| Compound | Space group | System | Method | Remark | Result |
|---|---|---|---|---|---|
| GeSi11 | C2 | [100], [010] shear strain component = +2.25% | Tersoff (force field) | - | energy relative to the unstrained structure 2.208 meV per atom; shear component of the stress tensor 1.555 GPa |
| Ga7AlP2As6 | R3 | - | GGA-PBEsol | - | lattice parameter along the a axis 9.701 Å; c 11.90 Å; mass per unit volume 5.273 g/cm³; nearest-neighbor distance averaged over all atoms 2.392 Å |
| zinc blende Sn0.5Ge0.5 | - | - | GFN1-xTB (tight binding) | - | polycrystalline shear modulus in the Voigt-Reuss-Hill approximation 22.31 GPa; Young's modulus E in the Hill approximation 60.06 GPa; second-order elastic constant C11 86.21 GPa; second-order elastic constant C12 54.32 GPa; second-order elastic constant C44 27.94 GPa |
| AlB3N4 | Imm2 | - | PET-OMAD-S+D3(BJ) (machine-learned potential) | - | atomic volume 10.2 Å³ per atom |
| W3MoO12 | I4mm | +1.6% uniaxial strain along [001], other dimensions held | MS2 | - | electron band mass 0.24 m_0 |
| In2GaAs3 | Imm2 | +2% biaxial strain in the (001) plane | PBE+D3 | - | atomic volume 27.6 Å³ per atom |
| Ru3Co5 | Pmm2 | (010) plane strained biaxially by -1.5% | MACE-MPA-0 (machine-learned potential) | - | energy relative to the unstrained structure 7.811 meV per atom; average in-plane normal stress (+ tensile, − compressive) -6.972 GPa |
| BaCa3 | Fm-3m | - | r2SCAN meta-GGA | doubtful | DOS near EF (about ±0.2 eV) 1.412 states/eV per atom; mean Fermi velocity ⟨vF⟩ 2.419 10⁵ m/s |
| ordered ReS0.5Se1.5 | P3m1 | - | PBE+D3(BJ) | - | atomic volume 18.3 Å³ per atom |
| LaLuAl2O6 | R32 | under uniaxial strain of +1% in the [0001] direction | HSE06@PBE | - | computed lowest direct bandgap 7.229 eV |
| MgGeZn2O4 | P3m1 | - | MACE-MPA-0 (machine-learned potential) | - | lowest zone-center optical phonon frequency (negative if imaginary) 26.86 cm^-1 |
| Ba2TiSnO6 | Fm-3m | (110) plane strained biaxially by +2.25% | rigid-ion Morse (force field) | - | energy relative to the unstrained structure 13.12 meV per atom; average in-plane normal stress (+ tensile, − compressive) 6.730 GPa |
| WSiC2 | P3m1 | (0001) plane strained biaxially by -1% | SevenNet-0 (machine-learned potential) | - | energy relative to the unstrained structure 2.004 meV per atom; average in-plane normal stress (+ tensile, − compressive) -2.861 GPa |
| Zr3AlC2 | P63/mmc | on the lattice of Nb3AlC2 | GGA-PBE | - | computed energy band gap 0.00 eV |
| CsRbCu2Hf2N4 | I-42m | (001) plane strained biaxially by +1% | GGA-PBE | - | atomic volume 19.7 Å³ per atom |
| GaAl3S4 | I-42m | at 2.5 GPa | r2SCAN meta-GGA | - | atomic volume 19.8 Å³ per atom |
| BaSrHf2O6 | Cmmm | under uniaxial strain of +1.5% in the [100] direction | HSE06@PBE | - | computed energy band gap 5.34 eV |
| ZrTiS4 | P-4m2 | at 4 GPa | GFN1-xTB (tight binding) | - | computed energy band gap 0.00 eV |
| Sr2TiZrO6 | P4/mmm | - | PW91 | - | formation energy -3.34 eV atom⁻¹ |
| SnGeSTe | R3m | - | WC | - | atomic volume 25.0 Å³ per atom |
| CdZnGa4O8 | F-43m | - | GGA-PBEsol | - | incompressibility 178 GPa |
| AlInGa2O6 | Cm | - | SevenNet-l3i5 (machine-learned potential) | - | polycrystalline shear modulus in the Voigt-Reuss-Hill approximation 47.49 GPa; Young's modulus E in the Hill approximation 122.6 GPa; ν_VRH 0.291; aggregate compressional wave velocity VP 5.502 km/s; vt (polycrystal) 2.986 km/s; elastic Debye temperature θD 436.2 K |
| PtZn | P6_3/mmc | - | GGA-PBEsol | - | DOS near EF (about ±0.2 eV) 0.272 states/eV per atom |
| ReSSe | P-3m1 | +3% biaxial strain in the (0001) plane | r²SCAN+D3(BJ) | - | DOS near EF (about ±0.2 eV) 1.065 states/eV per atom; average in-plane normal stress (+ tensile, − compressive) 0.313 GPa |